B2H6 adsorbed on amorphous Si3N4 with 4.3 NH2 and 4.3 NH per nm², coverage 0.86 per nm², intact / ωB97M-V//r2SCAN+rVV10 (remark: not checked against measurements; one small patch, and a learned potential made the glass; the surface is metastable, as it has a lower form; at best metastable, as a reacted form is lower in r2SCAN+rVV10) / adsorption energy (negative if bound) -0.43 eV
a-SiO2 (4.1 OH/nm²), band of the rock of CH3 bonded to O (4 modes per cell) at the reacting site after the step O-H* + Si(nPr)(OMe)3 → O-Si(nPr)(OMe)2* + MeOH, computational cell 1.5 nm² in area / rev-vdW-DF2 (remark: not checked against measurements; one small patch, and a learned potential made the glass; the product may have lower forms) / infrared intensity (per cell, field normal to the surface) 17 km/mol
the transition state for diffusion of N into the Mo(110) surface, the most weakly bound atom of an adsorbed layer of 10.7 N atoms/nm² (6 per cell), with the others left on the surface, between its most stable site on the surface and that up to 2.15 Å deep / rev-vdW-DF2 (remark: the saddle leads to a state with another adatom moved) / vibrational frequency of N in the fixed host (lower of two modes across the path) 397 cm⁻¹ / vibrational frequency of N in the fixed host (higher of two modes across the path) 643 cm⁻¹
AlEt3 adsorbed on bare amorphous InGaZnO4, coverage 0.86 per nm², reacted: split into AlC4H10 (on O) and C2H5 (on Ga), 1 Al-C bond opened / HSE06-D3//r2SCAN+rVV10 (remark: not checked against measurements; one small patch, and a learned potential made the glass; counts from the monomer, though the vapour can be largely dimers; other products may be lower) / reactive adsorption energy from the gas (negative if exothermic) -4.34 eV
amorphous In-Ga-Zn oxide (In:Ga:Zn = 4:2:3), O atom (bonded to 2 In, 1 Ga and 1 Zn; to 2 In and 1 Zn without the defect; 3.06 Å from the defect) at an O vacancy holding two H (charge +2; as one H on metal and a hydroxyl; the missing O was bonded to 4 In; nearest metals In at 2.1 Å, In at 2.3 Å, In at 2.6 Å, In at 2.6 Å and In at 3.3 Å) / DFT-r2SCAN (remark: not checked against measurements; a learned potential made the glass; without the cell's charged background, about 0.2 eV higher per unit of positive charge; with the core hole its sign may differ) / initial-state O 1s binding-energy shift (relative to its element's mean in the defect-free film) -0.12 eV / initial-state O 1s binding-energy shift (relative to the same atom without the defect) 0.38 eV
anatase-type TiO2 with Sn occupying 1 of the Ti sites in 8 formula units, (101) film at -2% biaxial strain, space group Cm, the ideal anatase cell's axes, single domain at 0 K and fixed strain / r2SCAN+rVV10 with PBEsol's Born charges and ε∞ (remark: this method missed its lab check; r2SCAN+rVV10 missed a lab check of how strain shifts anatase's soft mode) / polarization induced by 1 MV/cm (normal to the film, in the softer sense) 5.17 μC/cm² / energy density stored at 1 MV/cm (normal to the film, in the softer sense) 2.59 J/cm³
the gas-phase dissociative electron attachment e⁻ + VI4 → VI3 + I⁻ / CCSD(T)//ωB97X-D3(BJ) (remark: not checked against measurements; some of this molecule's thresholds have a large triples correction) / thermochemical threshold energy at 0 K -0.93 eV
GaN(0001)-(2×2):H with N adatoms, reaction H(g) + H* → H2(g) (abstraction by a radical) at a surface N adatom, slab model with a 1.05 nm² lateral cell / ωB97M-V//r2SCAN+rVV10 (remark: r2SCAN+rVV10 missed its lab check on barriers) / activation barrier (from the adsorbed state) 0.55 eV / transition-state energy (relative to the separated reactants) 0.63 eV / reverse barrier (from the adsorbed products) 0.25 eV / overall barrier (largest rise from any state to a later one, desorption included) 0.63 eV
a free-standing (101) film of 8 cation layers cut from monoclinic (P21/c) HfO2, with 2 H2O taken up on each face per 41 Å² cell / r2SCAN+rVV10 (remark: not checked against measurements) / mean cation Bader charge in cation layer 1 (counted from the surface, mean of both faces) 2.63 e / mean cation Bader charge in cation layer 2 (counted from the surface, mean of both faces) 2.66 e / mean cation Bader charge in cation layer 3 (counted from the surface, mean of both faces) 2.65 e / mean cation Bader charge in cation layer 4 (counted from the surface, mean of both faces) 2.66 e
gaseous MoCp(NH2)2⁻, triplet, anion of: diamido(cyclopentadienyl)molybdenum / ωB97M-V//ωB97X-D3(BJ) (remark: the singlet is spin-contaminated, so the true gap may differ much; a ground state's spin is unsure) / electronic energy of the singlet relative to the triplet 0.03 eV
amorphous In-Zn mixed oxide with a molar In-to-Zn ratio of 1:1, O atom (bonded to 2 In and 2 Zn; 2.56 Å from the defect) at an O vacancy holding two H (charge +2; as one H on metal and a hydroxyl; the missing O was bonded to 4 In; nearest metals In at 1.9 Å, In at 2.2 Å, In at 2.3 Å, In at 2.3 Å and Zn at 3.5 Å) / HSE06 on r2SCAN geometries (remark: such values missed their lab check; a learned potential made the glass) / quadrupole coupling C_Q of ¹⁷O -2.21 MHz
reaction Ru(CH3)Cp(CO)2(g) + 2 H2(g) → Ru(s) + 3 C2H4(g) + 2 CO(g) / RPBE//rev-vdW-DF2 (remark: this method missed its lab check, putting depositions too far uphill) / electronic reaction energy 1.48 eV / reaction free energy with each gas at 1 bar (200 °C) -0.13 eV / reaction free energy with each gas at 1 bar (300 °C) -0.49 eV / reaction free energy with each gas at 1 bar (400 °C) -0.83 eV
Nb-for-Ti substitution in a freestanding monolayer of TiS3 / dielectric-dependent range-separated hybrid r2SCAN (remark: a charge is only barely stable; such values missed their lab check) / transition level above valence band (0/-1) 1.50 eV / transition level below conduction band (0/-1) 0.01 eV / transition level relative to the vacuum level (0/-1) -4.53 eV
[Zn(C2H8N2)(H2O)4]²⁺ dissolved in water, octahedral, singlet, ligand bound by 2 amine N; ligand, in any protonation state: ethylenediamine / B3LYP-D4/C-PCM with no outer waters / O-H bond length of the most positive H 0.971 Å / zero-point energy 555.5 kJ/mol / coordination number of Zn 6
tantalum substituted for niobium at the 180° domain wall on the (11-20) plane of LiNbO3 (space group R3c), for the Y wall, with a charge-0 defect at (0, 0, 0) in rhombohedral coordinates of the non-polar parent and a wall defect density of 1 per 82 Å² / LDA on r2SCAN+rVV10 geometries (remark: not checked against measurements) / binding energy to the wall (positive if they attract) 0.024 eV / size of its energy difference between the two domains 0.001 eV
Ge (Fd-3m), ordered alloy with Sn on 1 of 2 Ge sites, neutral GeSn cell of symmetry F-43m, in tension along [111], other stresses relaxed / DFT-r2SCAN (remark: not checked against measurements; earlier instabilities weren't tested) / ideal tensile strength (first peak of the true stress) 10.9 GPa / engineering tensile strain at the peak stress 17.5 % / change in the ideal tensile strength from the pure host's -25.2 %
an O vacancy near the interface of SiO2 on Si3N4, 1.4 Å into the amorphous SiO2 from interface 2, at a site bonded to 2 Si / HISS (remark: one site in one model; the defect moves or rebonds away from this site; the same calculation in HSE06 missed its lab check) / transition level above valence band of amorphous Si3N4 (+2/0) 0.83 eV
ZB GaN containing 4.17% zinc and 4.17% zirconium (cation basis), no applied stress, one SQS realization with cell contents Ga44Zn2Zr2N48 / DFT (LDA) (remark: not checked against measurements) / lattice constant a 4.480 Å
cubic nickel monoaluminide (Pm-3m), Ni-site Pt (Pt_{Ni}) / RPBE on r2SCAN geometries (remark: not checked against measurements) / solution energy (against bulk Pt and bulk Ni) -0.53 eV
diamond cubic Si (Fd-3m), interstitial Y, charge +2, spin 1/2, about C3v symmetry, nucleus: Si with 4 Si at 2.34 to 2.36 Å, 4.58 Å from the atom with the most spin, mean of 3 alike / DD-PBE0 on HSE06 geometries (remark: rough, as it's sensitive to the k-mesh; the isotropic part lacks core polarization) / isotropic ²⁹Si hyperfine coupling a -11.6 MHz / axial ²⁹Si hyperfine coupling b (A∥ = a + 2b) -0.27 MHz
gaseous tris(acetylacetonato)cobalt (Co(acac)3), Co atom (bonded to 6 O), free molecule / HSE06 ΔSCF on r2SCAN+rVV10 geometries (remark: functionals disagree widely; less sure for a transition metal in a compound) / core-level Co 2p3/2 binding-energy shift (relative to Co bonded to 7 C in gaseous CoCp(CO)2) 1.40 eV
alpha-alumina (R-3c), Al-site Fe (Fe_{Al}), charge q = 0, 2S = 5, direction-averaged / HSE06 (partly with r2SCAN force constants) + T-matrix and Boltzmann transport (remark: the same calculation in r2SCAN missed its lab check; leaves out scattering by the defect's spin or reorientation) / lattice thermal conductivity at 300 K (1e17 defects/cm³) 37.3 W/(m K) / lattice thermal conductivity at 300 K (1e18 defects/cm³) 37.3 W/(m K) / lattice thermal conductivity at 300 K (1e19 defects/cm³) 36.8 W/(m K) / lattice thermal conductivity at 300 K (1e20 defects/cm³) 33.2 W/(m K) / lattice thermal conductivity at 300 K (1e21 defects/cm³) 22.6 W/(m K)
Lu-substituted TiO2 in the brookite phase (2 Lu replacing Ti, 1 O vacancy, 16-f.u. cell), lowest in energy of the arrangements tried, cell shape and volume relaxed, space group P1 / r2SCAN+rVV10 (remark: not checked against measurements; the brookite cell's phonons weren't tested) / shortest lattice constant 5.204 Å / middle lattice constant 5.525 Å / longest lattice constant 9.359 Å / volume per formula unit 33.63 Å³ / largest displacement from an ideal site 0.48 Å
tetragonal titanium trialuminide (I4/mmm), Ti_Al–V_Al defect complex, Al3Ti-type structure / DFT-PBEsol (remark: the same calculation in r2SCAN missed its lab check on diffusion in compounds; its lowest form is Ti vacancy plus 2 × Ti on Al's site) / migration barrier (in the basal plane) 1.45 eV / activation energy of diffusion, formation plus migration (in the basal plane, stoichiometric crystal at 300 °C) 4.65 eV / saddle-point energy relative to the unreconstructed defect (in the basal plane) 1.15 eV / migration barrier (along c) 1.89 eV / activation energy of diffusion, formation plus migration (along c, stoichiometric crystal at 300 °C) 5.09 eV / migration barrier counted from the lowest metastable state on its path (along c) 1.59 eV